Ru(10-11) with adsorbed CH3CH(CH3)CH2C(CH3)CH3 / rev-vdW-DF2 / net Bader charge on the adsorbate: -0.19 e / work function change on adsorption (one adsorbate per 0.93 nm²): -0.88 eV / highest harmonic wavenumber of the adsorbate: 3042 cm-1
SiH4 adsorbed on fluorinated anatase TiO2(101), with 5.2 terminal F and 5.2 bridging F per nm², molecular adsorption, coverage 0.86 nm⁻² / r²SCAN+rVV10 / net Bader charge on the adsorbate: 0.03 e / vacuum level shift on adsorption: -0.04 eV
SbI3 adsorbate on the (101) surface of α-cristobalite SiO2 with a single silanol coverage of 4.9 per nm², molecular adsorption, coverage 0.61 nm⁻² / r²SCAN+rVV10 / net Bader charge on the adsorbate: 0.06 e / vacuum level shift on adsorption: 0.12 eV
CH3CHC(O)CCHC adsorbed on Mo(110) / rev-vdW-DF2 / net Bader charge on the adsorbate: -2.12 e / work function change on adsorption (one adsorbate per 1.12 nm²): -0.37 eV / highest harmonic wavenumber of the adsorbate: 3013 cm-1
SiMe3Cl adsorbed on bare Si(100), with buckled dimers (p(2×2)), molecular adsorption, coverage 0.85 nm⁻² / r²SCAN+rVV10 (remark: at best metastable, as a reacted form is lower in r2SCAN+rVV10) / net Bader charge on the adsorbate: 0.02 e / vacuum level shift on adsorption: -1.32 eV
C2H6 on hydroxylated monoclinic ZrO2(-111) with 4.5 bridging OH per nm², molecular adsorption, coverage 0.75 nm⁻² / r²SCAN+rVV10 / net Bader charge on the adsorbate: -0.01 e / vacuum level shift on adsorption: -0.12 eV
atomic F adsorbed on Al-terminated RuAl(100) precovered with 5.6 CH3 per nm², 1.07 nm² cell / rev-vdW-DF2 / net Bader charge on the adsorbate: -0.89 e / work function change on adsorption: 0.35 eV / highest harmonic wavenumber of the adsorbate: 556 cm-1
SiH2(NMe2)2 adsorbed on bare cubic TaN(100), distorted, molecular adsorption, coverage 0.65 nm⁻² / r²SCAN+rVV10 (remark: the thin slab distorts; the surface is metastable, as it has a lower form) / net Bader charge on the adsorbate: 0.19 e / work function change on adsorption: -0.60 eV
Cu(111) with adsorbed CHCHCC / rev-vdW-DF2 / net Bader charge on the adsorbate: -0.92 e / work function change on adsorption (one adsorbate per 0.9 nm²): -0.40 eV / highest harmonic wavenumber of the adsorbate: 3008 cm-1
ClF3 adsorbate on a clean amorphous InGaZnO4 substrate, molecular adsorption, coverage 0.86 nm⁻² / r²SCAN+rVV10 (remark: partly dissociated, with a bond stretched by over 18%; one small patch, and a learned potential made the glass; at best metastable, as a reacted form is lower in r2SCAN+rVV10) / net Bader charge on the adsorbate: -0.27 e / vacuum level shift on adsorption: 0.36 eV
H2 on the (111) surface of rhodium precovered with 3.0 PF3 species per nm², surface cell area 1.01 nm² / rev-vdW-DF2 (remark: it may split as it lands) / net Bader charge on the adsorbate: 0.03 e / work function change on adsorption: -0.14 eV / highest harmonic wavenumber of the adsorbate: 2201 cm-1
Al(acac) adsorbed on Ni(111), acac: acetylacetonate / rev-vdW-DF2 / net Bader charge on the adsorbate: 1.06 e / work function change on adsorption (one adsorbate per 0.85 nm²): -1.53 eV / highest harmonic wavenumber of the adsorbate: 3119 cm-1
SiCl4 adsorbed on bare amorphous Al2O3, coverage 0.90 per nm², intact / r²SCAN+rVV10 (remark: one small patch, and a learned potential made the glass; at best metastable, as a reacted form is lower in r2SCAN+rVV10) / net Bader charge on the adsorbate: 0.01 e / vacuum level shift on adsorption: -0.63 eV
TiCl4 on AlN(10-10) with OH on all top Al sites and H on all top N sites, one per site, molecular adsorption, coverage 1.08 nm⁻² / r²SCAN+rVV10 (remark: the surface is metastable, as it has a lower form) / net Bader charge on the adsorbate: -0.15 e / vacuum level shift on adsorption: 1.25 eV
Hf(NMe2)4 adsorbed on bare β-Si3N4(0001), coverage 0.67 per nm², intact / r²SCAN+rVV10 (remark: partly dissociated, with a bond stretched by over 18%; the surface is metastable, as it has a lower form) / net Bader charge on the adsorbate: -0.27 e / vacuum level shift on adsorption: -1.34 eV
CH3CH(CH3)NCHCHNC(CH3)CH3 adsorbed on Ni/Si-terminated NiSi(111) / rev-vdW-DF2 (remark: the surface itself rearranges) / net Bader charge on the adsorbate: -2.04 e / work function change on adsorption (one adsorbate per 1.54 nm²): -1.36 eV / highest harmonic wavenumber of the adsorbate: 3046 cm-1